[PET-MAD-S 1.6 (machine-learned potential)] AgHg₂InSe₄ (P1, #1): B0 = 45 GPa
[r2SCAN] AuBa₂N (R3m, #160): B0 = 40 GPa
[PBEsol] Co₄Ni₃Pt (P3m1, #156): B0 = 239 GPa
[SevenNet-l3i5+D3(BJ) (machine-learned potential)] NaYSn2O6 (P4/mmm): B0 = 160 GPa
[MACE-MPA-0 (machine-learned potential)] CCa₂Ni₆Si (R3̄m, #166): B0 = 114 GPa
[PBEsol] Pd₅Sn (Pmmn, #59), constrained to the Pd₅Al lattice: B0 = 260 GPa
[HISS+SOC] Mg2HfZrN4 (P2/m): B0 = 205 GPa
[PET-OMAD-S (machine-learned potential)] In4GaN2As3 (Cm): B0 = 69 GPa